compound & system & functional & remark & segregation energy at the most stable site, relative to the most stable site in bulk Rh (negative = bound) [eV] \\
\hline
C at the Σ11 (113)[1$\bar{1}$0] symmetric tilt grain boundary in fcc Rh & 1.19 solute atoms per nm² & RPBE & the same calculation in r2SCAN missed its lab check & -0.23 \\